Computed values

| formula | symmetry | theory | remark | mixing energy relative to PbO and SnO in the P4/nmm structure [meV atom⁻¹] |
|---|---|---|---|---|
| Sn3PbO4 | I4mm | r2SCAN+rVV10 | - | -14.76 |
| tetragonal SnPbO₂ | P4mm | revPBE+D3(BJ) | doubtful: it includes the strain energy of another functional's geometry | -15.35 |